crystal	symmetry	case	method	remark	result	experiment
C15 CaPd2	Fd-3m	-	r²SCAN	-	a-axis lattice constant 7.680 Å	a = 7.665 Å (C15 Cu2Mg type)
hexagonal Ga$_{2}$O$_{3}$	P6$_{3}$/mmc	-	r²SCAN	-	calculated largest E$_{g}$ near the Fermi energy 2.777 eV; calculated energy gap between occupied and unoccupied states 2.777 eV	Ga2O3 (β, C2/m): band gap 4.8 eV (298 K)
ScMnO3	P21/c	N substituting for O (site 1 of 3), 1 in 24	MS-B86bl	not the ground state	total spin magnetic moment of the cell 31 μB; maximum site-projected spin moment 3.704 μB	-
antifluorite Mg$_{2}$C	-	-	TASK	-	calculated largest E$_{g}$ near the Fermi energy 1.349 eV; calculated energy gap between occupied and unoccupied states 1.349 eV	-
tetragonal FeGa$_{3}$	P4$_{2}$/mnm	$\mathrm{Be_{Ga}}$ (2-fold site), 1 in 24	r²SCAN	doubtful: it includes the strain energy of another functional's geometry	substitutional energy 1.13 eV	-
tetragonal MgHfPt$_{14}$	P4/mmm	$\mathrm{V_{Pt}}$ (q = 0) (site 4 of 5), 32-atom cell, from the pure elements	PET-OMAD-S (machine-learned potential)	-	energy of formation 1.52 eV	-
tetragonal TiTaGe	I4/mmm	-	PET-OMat-S (machine-learned potential)	-	B$_{0}$ 142 GPa	-
tetragonal Hf$_{2}$FeCu	P4/mmm	(110) facet, 8.8 Å film	DFT-LDA	doubtful: it includes the strain energy of another functional's geometry	surface formation energy 1.97 J/m^2	-
hexagonal PuNi$_{5}$	P6/mmm	$\mathrm{Au_{Ni}}$ (6-fold site), 1 in 30	GGA-PBEsol	-	density of states within about 0.4 eV of the Fermi energy 1.900 states/eV per atom; spin polarisation in the vicinity of the Fermi level 71.56 %; total spin magnetic moment of the cell 18.92 μB; maximum site-projected spin moment 4.453 μB	-
monoclinic InB$_{4}$Sb$_{5}$	Cm	$\mathrm{V_{Sb}}$ (q = 0) (next to 3 B), 30-atom cell	GGA-PBEsol	-	average outward breathing displacement of the defect's nearest neighbours 0.017 Å; largest displacement magnitude among host-lattice atoms 2.743 Å	-
orthorhombic Pd$_{4}$NiCuSn$_{2}$	Pmmm	$\mathrm{Ag_{Ni}}$, 1 in 4	r2SCAN+rVV10	-	substitutional energy 0.53 eV	-
InAlTe3	P21/c	(010) surface, 16.2 Å film	HSE12+SOC	doubtful: the cells may differ in a second way, such as a distortion that only some of them made, so their differences needn't come from the stated change	EA 4.31 eV	-
Sc2InN3	Pmmn	(010) surface, 6.8 Å film	WC	-	ionization energy 3.78 eV	-
hexagonal Ca$_{6}$NiSb$_{2}$	P$\bar{6}$2m	$\mathrm{As_{Sb}}$, 1 in 12	r2SCAN+SOC	-	density of states within about 0.4 eV of the Fermi energy 0.550 states/eV per atom	-
Sc2ZnGa	Fm-3m	(110) surface, 7.0 Å film	WC	-	density of states within about 0.2 eV of the Fermi energy 0.928 states/eV per atom	-
rhombohedral ordered ZrSe$_{0.25}$S$_{1.75}$	R3m	-	DFT-LDA	doubtful: it includes the strain energy of another functional's geometry	E$_{form}$ -1.61 eV atom⁻¹	-
Pd3S8	R-3	Se substituting for S (4-fold site), 1 in 24	GAM	-	density of states within about 0.4 eV of the Fermi energy 0.495 states/eV per atom	-
monoclinic ordered ZnS$_{0.5}$Se$_{0.5}$	Cm	-	HSE	-	calculated largest E$_{g}$ near the Fermi energy 2.546 eV; calculated energy gap between occupied and unoccupied states 2.546 eV	-
Nb2MoCN2	#156	Sb at the Nb position (SbNb) (next to 3 C and 3 N), 1/8 substitution	r²SCAN	-	density of states within about 0.4 eV of the Fermi energy 0.116 states/eV per atom	-
LuNbO4	I41/amd	-	HSE	-	crystallographic density D$_{x}$ 6.497 g/cm^3; average nearest-neighbour interatomic distance 1.900 Å; a-axis lattice constant 7.165 Å; c 6.608 Å; avg. distance from Nb to its 4 NNs 1.831 Å	-
monoclinic MnCo$_{2}$Se$_{6}$	C2/m	2D form, 1 layer	HISS	doubtful: the cells may be in different spin or electronic states, so their differences needn't come from the stated change	spin polarisation in the vicinity of the Fermi level -20.38 %	-
Co$_{2}$PtNi$_{2}$Al$_{5}$	-	(101)-oriented slab, about 8 Å thick (on the ordered crystal's own axes), with Si for the outermost Al	GGA-PBEsol	-	density of states within about 0.2 eV of the Fermi energy 0.680 states/eV per atom; spin polarisation in the vicinity of the Fermi level -12.82 %; maximum site-projected spin moment 1.004 μB	-
rhombohedral In$_{5}$Bi	R32	$\mathrm{O_{i}}$ (q = 0), 24-atom cell, In-rich	HSE	doubtful: it includes the strain energy of another functional's geometry	energy of formation -1.53 eV	-
MgLaNiAl	-	(110)-oriented slab, about 8 Å thick (on the ordered crystal's own axes)	N12-SX	-	calculated band gap 0.00 eV	-
orthorhombic Ca$_{4}$MgS$_{5}$	Immm	-	GGA-PBEsol	-	Debye temperature Θ$_{D}$ from the average sound velocity 472.4 K	-
tetragonal CaRhPtGa$_{2}$	P4/nmm	(100) facet, 4.2 Å film	GGA-PBEsol	-	work function Φ 3.63 eV	-
C15 TaV2	Fd-3m	-	SCAN	-	density of states within about 0.4 eV of the Fermi energy 1.295 states/eV per atom	-
cubic ordered Al$_{0.75}$In$_{0.25}$N	Pm$\bar{3}$m	-	r²SCAN	-	B$_{0}$ 246 GPa	-
rhombohedral Zn$_{2}$TiSnO$_{6}$	R3	-	rigid-ion Morse (force field)	-	B$_{0}$ 193 GPa	-
Ti$_{6}$RuFe	-	(100)-oriented slab, about 11 Å thick ({110} on the underlying tetragonal axes)	GGA-PBEsol	-	work function Φ 4.22 eV	-
orthorhombic Zr$_{2}$AlSi$_{2}$	Immm	-	rev-vdW-DF2	doubtful: it includes the strain energy of another functional's geometry	E$_{form}$ -0.76 eV atom⁻¹	-
rhombohedral LaZnPS	R$\bar{3}$m	(11$\bar{2}$0) facet, 6.5 Å film	HSE	-	EA 2.66 eV	-